We ran PBEsol on 4H diamond (C) [P63/mmc] (+0.8% uniaxial strain along [0001]) (remark: doubtful) and found that its signed birefringence (nε − nω) is 0.066. In experiments on unstrained C (graphite, P63/mmc), the size of the birefringence is 0.5 (single crystal).